An atomically thin sheet of molybdenum(IV) telluride (two layers, parallel, Te over a hollow) was studied in rev-vdW-DF2 (remark: doubtful), where its electron affinity equals 4.0 eV.
Within GW (G0W0@PBEsol), Al$_2$InGaP$_2$As$_2$ in #160 (1 + 1 superlattice) (remark: doubtful: differences from other cells or methods may come from unequal k-meshes, smearings or other settings) is found to have a calculated VBM–CBM gap of 1.6 eV.
An atomically thin sheet of MoSTe (two layers, parallel, Te over Mo) was studied in PET-OMat-S+D3(BJ) (machine-learned potential), where its bilayer binding energy equals 0.590 J m-2.
Within PBE, Hf$_2$TaNbC$_2$N$_2$ in #160 (1 + 1 superlattice) is found to have an enthalpy of formation of -1.1 eV/atom.
YInAlN$_3$ in #156 was studied in SevenNet-0 (machine-learned potential), where its V/N equals 12 Å³/atom.
An atomically thin sheet of Ge$_2$SbBiSe$_5$ was studied in HSE06 (remark: doubtful), where its electron affinity equals 4.6 eV.
An atomically thin sheet of BiSbSe$_2$Te (two layers, turned 180°, Se over Te) was studied in PBEsol, where its calculated VBM–CBM gap equals 0.6 eV.
An atomically thin sheet of gallium monosulfide (two layers, turned 180°, S over S) was studied in LDA+SOC, where its electron affinity equals 4.1 eV.
Within PET-OMat-S+D3(BJ) (machine-learned potential), an atomically thin sheet of gallium(II) selenide is found to have an enthalpy of formation of -0.5 eV/atom.
Ba$_2$Sr$_2$TeSe$_3$ in #123 (1 + 1 superlattice) was studied in PET-OMat-S (machine-learned potential), where its Hill-averaged shear modulus G$_H$ equals 21.90 GPa, its aggregate Young's modulus Y (VRH) equals 54.49 GPa, its highest zone-center phonon frequency of the computed cell equals 143.7 cm^-1, its VRH Poisson's ratio equals 0.244, its speed of sound (longitudinal, polycrystalline) equals 3.728 km s⁻¹ and its transverse elastic wave velocity in the polycrystal equals 2.170 km s⁻¹.
Mg$_2$ZnCdHg$_2$Te$_6$ in #25 (1 + 1 superlattice) was studied in PBEsol, where its V/N equals 33 Å³/atom.
NaCl-type magnesium selenide was studied in PBEsol, where its V/N equals 21 Å³/atom.